Simulation summary

The (0001) facet of CaZn2N2 [P-3m1, No. 164] was studied in r2SCAN+rVV10 (remark: about 0.5 eV less on a face of like energy), where its semilocal electron affinity equals 2.84 eV and its semilocal ionisation energy equals 3.98 eV.

The (001) surface of Pr2O2Te [I4/mmm] was studied in r²SCAN (remark: about 1.8 eV less on a face of like energy; 4f levels left out), where its semilocal electron affinity equals 4.12 eV and its semilocal ionisation energy equals 6.17 eV.

Within r²SCAN, the (111) facet of La3YO6 [Ia-3, No. 206] is found to have a semilocal electron affinity of 1.77 eV and a semilocal ionisation energy of 5.27 eV.

The (001) facet of NaTbSi2O6 [P-1, No. 2] was studied in r²SCAN (remark: 4f levels left out), where its semilocal electron affinity equals 1.04 eV and its semilocal ionisation energy equals 5.94 eV.

Within r2SCAN+rVV10, the (110) facet of CuMg2GaSe4 [I-42m, No. 121] is found to have a semilocal electron affinity of 3.95 eV and a semilocal ionisation energy of 5.55 eV.

The (01-12) facet of MnReF6 [R-3, No. 148] was studied in r2SCAN+rVV10, where its semilocal electron affinity equals 4.55 eV and its semilocal ionisation energy equals 7.11 eV.

The (110) facet of indium(III) antimonide (InSb) was studied in r2SCAN+rVV10, where its semilocal electron affinity equals 4.32 eV and its semilocal ionisation energy equals 4.65 eV. Experiment gives the (110) surface of InSb (F-43m) an electron affinity of 4.59 eV (single crystal, (110) face, photoelectric threshold minus gap) and an ionisation energy of 4.77 eV (single crystal, (110) face, photoelectric threshold).

The (110) facet of chalcopyrite copper indium ditelluride was studied in r2SCAN+rVV10, where its semilocal electron affinity equals 4.14 eV and its semilocal ionisation energy equals 4.78 eV.